Simulation summary

Calculations on the bond scission of adsorbed CH3N that gives CH3* and N* on molybdenum (111) with rev-vdW-DF2 (remark: not checked against measurements) yield a reaction energy E_rxn, non-interacting separate adsorbates of -0.64 eV. Calculations on the reaction Si-O + H2O → Si-OH + H-O of one molecule with one Si-O bond in ordinary-density a-SiO2 constructed with a bond-switching algorithm (single typical site: bond length 1.61 Å, Si under attack with 4 O neighbors, departing O with 2 Si neighbors and a bond angle of 166°) with rev-vdW-DF2 on r2SCAN+rVV10 geometries (remark: the same calculation in r2SCAN+rVV10 missed its lab check on reaction energies; the glass is a bond-switching model; other bonds change too; the attacked bond doesn't fully break) yield an energy of the product minus that of the free molecule plus the empty glass of 0.40 eV.